Q: What does LDA give for a film, in (10-10) orientation, of aluminum arsenide (AlAs) (~14 Å thick)?
A: The ionization potential is 5.41 eV.

Task: estimate the r2SCAN result for H2Zn4AsPO10 (P1).
Answer: average distance from As to its 4 nearest neighbors 1.698 Å

Q: What does PBEsol give for the (11-20) surface of NaSbTe2 (P3m1) (7.8 Å film)?
A: The z_max − z_min of the slab's atomic positions is 5.810 Å.

Q: What does PBEsol give for a (100) slab of bismuth selenide (Bi2Se3) (Pnma) (5.8 Å thick)?
A: The electron affinity χ is 4.52 eV.

Task: estimate the PBEsol result for a neutral N-site vacancy in a sheet of hafnium nitride bromide (HfNBr) (24-atom supercell, elemental reference states) (remark: doubtful).
Answer: formation enthalpy 4.43 eV

Q: What does PBEsol give for zinc blende tin carbide(110) surface (F-43m) (5.3 Å thick hydrogen-passivated film)?
A: The ionization potential is 4.68 eV.

Task: estimate the vdW-DF-cx result for a sheet of Sn2GeSe6 (C2/m) (3 layers).
Answer: ionization potential 5.86 eV

Task: estimate the PBEsol result for neutral W on the Nb site in NbWCo4 (F-43m) (periodic cell with 24 atoms).
Answer: D(E) averaged from about 0.4 eV below to about 0.4 eV above EF 1.557 states/eV per atom, spin polarization near EF -4.74 % and largest atomic spin magnetic moment 0.198 Bohr magnetons